When a top Sr atom (originally bonded to 7 F) carrying 2 C2H5 (the surface has 2 F fewer) on SrF2(111) slab (1.29 nm² cell) is calculated with r2SCAN+rVV10, the Bader atomic charge of Sr is 1.67 e, the combined Bader charge of the ligands is -1.57 e, the outward relaxation of the Sr atom is 0.02 Å, the bond length from the Sr atom to its nearest bonded surface atom is 2.48 Å and the no. of Sr-surface bonds left is 5.

We ran DFT (r2SCAN) on hafnium-site strontium (Sr(Hf)) in monoclinic HfO2 (remark: this charge state isn't settled) and found that its net atomic charge of Sr from Bader analysis, defect charge state +2 is 1.63 e.

We ran DFT (r2SCAN) on aluminum-site strontium (Sr(Al)) in cubic AlP and found that its net atomic charge of Sr from Bader analysis, defect charge state +1 is 1.42 e and its net atomic charge of Sr from Bader analysis, defect charge state -1 is 1.37 e.

When scandium-site strontium (Sr(Sc)) in scandium aluminum nitride (ScAl7N8) (Cm) (an ordered alloy) is calculated with DFT (r2SCAN) (remark: this charge state isn't settled), the net atomic charge of Sr from Bader analysis, defect charge state +2 is 1.46 e and the net atomic charge of Sr from Bader analysis, defect charge state +1 is 1.43 e.